Simulation summary

At the HISS level, the point defect Rb_Sr in Sr2Cu3O5 [Cmmm] (sublattice concentration 1/8) shows a density of states within about 0.4 eV of the Fermi level of 0.202 states/eV per atom.
At the DFT-PBEsol level, the point defect v_Si (q = 0) (next to 5 Si, 1 Ti and 4 V) in TiV2Si6 [C222] (36 atoms/cell) shows a density of states within about 0.4 eV of the Fermi level of 0.462 states/eV per atom.